Simulation summary

rev-vdW-DF2 gives the reaction Co(iPr-dad)2* → Co(iPr-dad)* + iPr-dad* on Al/Co-terminated CoAl(110) (iPr-dad: 1,4-diisopropyl-1,4-diazabutadiene) (remark: DFT didn't follow the whole path) a TS Co···N distance (bond cleavage) of 2.71 angstrom, a ν‡ (magnitude of the imaginary frequency, fixed slab) of 64 cm⁻¹, a net Bader charge on the adsorbate in the activated complex of -1.47 e and a zero-point energy contribution to the forward activation barrier of -0.07 eV.